DFT results

Calculations on TaNbCr4 (I-4m2) with RPA@r2SCAN yield a ΔE$_{mix}$ vs. Fd-3m TaCr$_2$ and Fd-3m NbCr$_2$ of -0.041 meV per atom.